Calculated properties

Within DFT-PBEsol, monoclinic ordered In0.4Ga0.6N (C2) (-2% strain applied along the [010] axis) is found to have an effective mass of electrons of 0.08 mₑ.
anti-rutile Ti2N (-2.4% (001) biaxial strain, out-of-plane dimension fixed) was studied in DFT-r2SCAN, where its avg. NN distance r_NN equals 2.020 Å, its shortest bond length from Ti to its first coordination sphere equals 2.020 Å and its longest Ti bond length in the first coordination shell equals 2.056 Å.
Within DFT-PBE, orthorhombic LiGaAsCl (I2_12_12_1) (remark: without LO-TO splitting) is found to have a highest optical phonon frequency at Γ of 319 cm⁻¹.
Within LAK, tetragonal ordered Hf0.6Ti0.4N (I4/mmm) is found to have a volume per atom of 11 A^3/atom.
CuZr (Cm) (+2.4% uniaxial strain along [100]) was studied in DFT-r2SCAN, where its electronic density of states near the Fermi level (within about 0.2 eV) equals 0.891 states/eV per atom.
Within PET-OMat-S (machine-learned potential), Ir4Cd (R-3m) (-0.75% biaxial strain in the (0001) plane) is found to have an E_strain of 3.004 meV atom⁻¹ and an average in-plane stress (tensile positive) of -4.241 GPa.
Within DFT-r2SCAN, rhombohedral Sc2GaAlO6 (R3) is found to have a bulk modulus B_0 of 196 GPa.
TiW3Al2C2 (P-6m2) was studied in MACE-MPA-0 (machine-learned potential), where its volume per atom equals 13 A^3/atom.